Task: estimate the r2SCAN+rVV10 result for tetragonal Al₂Cs₂SiAs₄ (P4₂/mcm).
Answer: shear elastic modulus 19.2 GPa and Young's modulus 47 GPa

Q: What does r2SCAN+U give for BaUTiO6 (P21/c)?
A: The net spin moment is 0.0 μ_B/atom.

Q: What does DFT (r2SCAN) give for NaGdCu2F8 (I422)?
A: The computed energy band gap is 2.1 eV.

Task: estimate the DFT-PBE result for cubic Be₂Ge (Fm3̄m).
Answer: ΔEf 0.3 eV atom⁻¹